Calculations on a neutral Fe atom interacting with a neutral Pt atom in vacuum (energies in the center-of-mass system, collision at zero impact parameter, lowest state found) with scalar-relativistic ωB97M-V (remark: not checked against measurements) yield a minimum interatomic separation R_min in a collision at 300 eV of 0.860 Å, a minimum interatomic separation R_min in a collision at 1000 eV of 0.648 Å and a minimum interatomic separation R_min in a collision at 3000 eV of 0.4715 Å.
With scalar-relativistic PBE0, we obtain for the Mn–Mn pair (neutral atoms, isolated) (energies in the center-of-mass system, collision at zero impact parameter, lowest state found) (remark: not checked against measurements) a minimum interatomic separation R_min in a collision at 1 eV of 2.129 Å, a minimum interatomic separation R_min in a collision at 3 eV of 1.777 Å, a minimum interatomic separation R_min in a collision at 10 eV of 1.305 Å, a minimum interatomic separation R_min in a collision at 30 eV of 1.104 Å, a minimum interatomic separation R_min in a collision at 100 eV of 0.887 Å and a minimum interatomic separation R_min in a collision at 300 eV of 0.691 Å.
Calculations on a neutral Rb atom interacting with a neutral Ba atom in vacuum (energies in the center-of-mass system, collision at zero impact parameter, lowest state found) with scalar-relativistic ωB97M-V (remark: not checked against measurements) yield a minimum interatomic separation R_min in a collision at 1000 eV of 0.702 Å and a minimum interatomic separation R_min in a collision at 3000 eV of 0.4948 Å.
Calculations on a neutral Ti atom interacting with a neutral Tc atom in vacuum (energies in the center-of-mass system, collision at zero impact parameter, lowest state found) with scalar-relativistic MP2 (remark: not checked against measurements; less sure, as one determinant describes the pair poorly; far from CCSD(T), as second order isn't enough) yield a minimum interatomic separation R_min in a collision at 1 eV of 1.416 Å, a minimum interatomic separation R_min in a collision at 3 eV of 1.387 Å and a minimum interatomic separation R_min in a collision at 10 eV of 1.313 Å.
With scalar-relativistic MP2, we obtain for a neutral As atom interacting with a neutral Ir atom in vacuum (energies in the center-of-mass system, collision at zero impact parameter, lowest state found) (remark: not checked against measurements) a minimum interatomic separation R_min in a collision at 1000 eV of 0.676 Å and a minimum interatomic separation R_min in a collision at 3000 eV of 0.501 Å.
With scalar-relativistic LDA, we obtain for an isolated pair of neutral Ar and Hf atoms (lowest electronic state found, head-on collision, by centre-of-mass energy) (remark: not checked against measurements) a minimum interatomic separation R_min in a collision at 300 eV of 0.827 Å, a minimum interatomic separation R_min in a collision at 1000 eV of 0.590 Å and a minimum interatomic separation R_min in a collision at 3000 eV of 0.420 Å.
With scalar-relativistic MP2, we obtain for a neutral He atom interacting with a neutral Ca atom in vacuum (energies in the center-of-mass system, collision at zero impact parameter, lowest state found) (remark: not checked against measurements) a minimum interatomic separation R_min in a collision at 1000 eV of 0.2023 Å and a minimum interatomic separation R_min in a collision at 3000 eV of 0.1027 Å.
With scalar-relativistic r2SCAN, we obtain for a neutral Mg atom interacting with a neutral Zr atom in vacuum (energies in the center-of-mass system, collision at zero impact parameter, lowest state found) (remark: not checked against measurements; r2SCAN's free Zr atom has a configuration that isn't the lowest in CCSD(T)) a minimum interatomic separation R_min in a collision at 1 eV of 2.201 Å, a minimum interatomic separation R_min in a collision at 3 eV of 1.964 Å, a minimum interatomic separation R_min in a collision at 10 eV of 1.620 Å, a minimum interatomic separation R_min in a collision at 30 eV of 1.309 Å and a minimum interatomic separation R_min in a collision at 100 eV of 0.993 Å.
With scalar-relativistic MP2, we obtain for a neutral K atom interacting with a neutral Ge atom in vacuum (energies in the center-of-mass system, collision at zero impact parameter, lowest state found) (remark: not checked against measurements) a minimum interatomic separation R_min in a collision at 1 eV of 2.172 Å, a minimum interatomic separation R_min in a collision at 3 eV of 1.978 Å, a minimum interatomic separation R_min in a collision at 10 eV of 1.621 Å, a minimum interatomic separation R_min in a collision at 30 eV of 1.319 Å, a minimum interatomic separation R_min in a collision at 100 eV of 1.014 Å and a minimum interatomic separation R_min in a collision at 300 eV of 0.746 Å.
With scalar-relativistic LDA, we obtain for a neutral S atom interacting with a neutral Rb atom in vacuum (energies in the center-of-mass system, collision at zero impact parameter, lowest state found) (remark: not checked against measurements) a minimum interatomic separation R_min in a collision at 1 eV of 1.906 Å, a minimum interatomic separation R_min in a collision at 3 eV of 1.799 Å, a minimum interatomic separation R_min in a collision at 10 eV of 1.583 Å, a minimum interatomic separation R_min in a collision at 30 eV of 1.322 Å, a minimum interatomic separation R_min in a collision at 100 eV of 1.042 Å and a minimum interatomic separation R_min in a collision at 300 eV of 0.771 Å.
Calculations on a neutral Cr atom interacting with a neutral Cs atom in vacuum (energies in the center-of-mass system, collision at zero impact parameter, lowest state found) with scalar-relativistic CCSD(T) (remark: not checked against measurements; less sure, as one determinant describes the pair poorly) yield a minimum interatomic separation R_min in a collision at 1 eV of 2.303 Å, a minimum interatomic separation R_min in a collision at 3 eV of 2.050 Å, a minimum interatomic separation R_min in a collision at 30 eV of 1.443 Å and a minimum interatomic separation R_min in a collision at 300 eV of 0.874 Å.
Calculations on a neutral He atom interacting with a neutral Te atom in vacuum (energies in the center-of-mass system, collision at zero impact parameter, lowest state found) with scalar-relativistic r2SCAN (remark: not checked against measurements) yield a minimum interatomic separation R_min in a collision at 1 eV of 2.058 Å, a minimum interatomic separation R_min in a collision at 3 eV of 1.516 Å, a minimum interatomic separation R_min in a collision at 10 eV of 1.182 Å, a minimum interatomic separation R_min in a collision at 30 eV of 0.939 Å, a minimum interatomic separation R_min in a collision at 100 eV of 0.685 Å and a minimum interatomic separation R_min in a collision at 300 eV of 0.4654 Å.
Calculations on a neutral N atom interacting with a neutral Cl atom in vacuum (energies in the center-of-mass system, collision at zero impact parameter, lowest state found) with scalar-relativistic ωB97M-V (remark: not checked against measurements) yield a minimum interatomic separation R_min in a collision at 1000 eV of 0.3229 Å and a minimum interatomic separation R_min in a collision at 3000 eV of 0.1929 Å.
Calculations on an isolated pair of neutral Ti and Ag atoms (lowest electronic state found, head-on collision, by centre-of-mass energy) with scalar-relativistic PBE0 (remark: not checked against measurements) yield a minimum interatomic separation R_min in a collision at 1 eV of 1.965 Å, a minimum interatomic separation R_min in a collision at 3 eV of 1.821 Å, a minimum interatomic separation R_min in a collision at 10 eV of 1.575 Å, a minimum interatomic separation R_min in a collision at 30 eV of 1.324 Å, a minimum interatomic separation R_min in a collision at 100 eV of 1.050 Å and a minimum interatomic separation R_min in a collision at 300 eV of 0.816 Å.
Calculations on a neutral Cd atom interacting with a neutral Ir atom in vacuum (energies in the center-of-mass system, collision at zero impact parameter, lowest state found) with scalar-relativistic Hartree-Fock (remark: not checked against measurements) yield a minimum interatomic separation R_min in a collision at 300 eV of 0.989 Å, a minimum interatomic separation R_min in a collision at 1000 eV of 0.745 Å and a minimum interatomic separation R_min in a collision at 3000 eV of 0.549 Å.
With scalar-relativistic MP2, we obtain for a neutral Br atom interacting with a neutral Os atom in vacuum (energies in the center-of-mass system, collision at zero impact parameter, lowest state found) (remark: not checked against measurements; lacks spin-orbit coupling, which matters here) a minimum interatomic separation R_min in a collision at 1 eV of 1.825 Å, a minimum interatomic separation R_min in a collision at 3 eV of 1.754 Å, a minimum interatomic separation R_min in a collision at 10 eV of 1.611 Å, a minimum interatomic separation R_min in a collision at 30 eV of 1.412 Å and a minimum interatomic separation R_min in a collision at 100 eV of 1.162 Å.
With scalar-relativistic LDA, we obtain for a neutral As atom interacting with a neutral Zr atom in vacuum (energies in the center-of-mass system, collision at zero impact parameter, lowest state found) (remark: not checked against measurements) a minimum interatomic separation R_min in a collision at 1 eV of 1.763 Å, a minimum interatomic separation R_min in a collision at 3 eV of 1.708 Å, a minimum interatomic separation R_min in a collision at 10 eV of 1.577 Å, a minimum interatomic separation R_min in a collision at 30 eV of 1.374 Å, a minimum interatomic separation R_min in a collision at 100 eV of 1.102 Å and a minimum interatomic separation R_min in a collision at 300 eV of 0.850 Å.
Calculations on a neutral Li atom interacting with a neutral Ni atom in vacuum (energies in the center-of-mass system, collision at zero impact parameter, lowest state found) with scalar-relativistic ωB97M-V (remark: not checked against measurements) yield a minimum interatomic separation R_min in a collision at 1000 eV of 0.2612 Å and a minimum interatomic separation R_min in a collision at 3000 eV of 0.1533 Å.
Calculations on a neutral Ge atom interacting with a neutral Sn atom in vacuum (energies in the center-of-mass system, collision at zero impact parameter, lowest state found) with scalar-relativistic PBE0 (remark: not checked against measurements) yield a minimum interatomic separation R_min in a collision at 1000 eV of 0.647 Å and a minimum interatomic separation R_min in a collision at 3000 eV of 0.4625 Å.
With scalar-relativistic MP2, we obtain for a neutral C atom interacting with a neutral Hf atom in vacuum (energies in the center-of-mass system, collision at zero impact parameter, lowest state found) (remark: not checked against measurements) a minimum interatomic separation R_min in a collision at 300 eV of 0.634 Å, a minimum interatomic separation R_min in a collision at 1000 eV of 0.4348 Å and a minimum interatomic separation R_min in a collision at 3000 eV of 0.2884 Å.
With scalar-relativistic CCSD(T), we obtain for an isolated pair of neutral N and In atoms (lowest electronic state found, head-on collision, by centre-of-mass energy) (remark: not checked against measurements) a minimum interatomic separation R_min in a collision at 1 eV of 1.607 Å, a minimum interatomic separation R_min in a collision at 3 eV of 1.503 Å, a minimum interatomic separation R_min in a collision at 10 eV of 1.327 Å, a minimum interatomic separation R_min in a collision at 30 eV of 1.118 Å, a minimum interatomic separation R_min in a collision at 100 eV of 0.865 Å and a minimum interatomic separation R_min in a collision at 300 eV of 0.650 Å.
With scalar-relativistic CCSD(T), we obtain for a neutral As atom interacting with a neutral Rb atom in vacuum (energies in the center-of-mass system, collision at zero impact parameter, lowest state found) (remark: not checked against measurements) a minimum interatomic separation R_min in a collision at 1000 eV of 0.616 Å and a minimum interatomic separation R_min in a collision at 3000 eV of 0.4308 Å.
Calculations on a neutral Ca atom interacting with a neutral Ir atom in vacuum (energies in the center-of-mass system, collision at zero impact parameter, lowest state found) with scalar-relativistic CCSD(T) (remark: not checked against measurements) yield a minimum interatomic separation R_min in a collision at 300 eV of 0.848 Å.
With scalar-relativistic CCSD(T), we obtain for a neutral Fe atom interacting with a neutral Hf atom in vacuum (energies in the center-of-mass system, collision at zero impact parameter, lowest state found) (remark: not checked against measurements; lacks spin-orbit coupling, which matters here; less sure, as one determinant describes the pair poorly) a minimum interatomic separation R_min in a collision at 1 eV of 1.598 Å, a minimum interatomic separation R_min in a collision at 3 eV of 1.532 Å, a minimum interatomic separation R_min in a collision at 30 eV of 1.240 Å and a minimum interatomic separation R_min in a collision at 100 eV of 1.030 Å.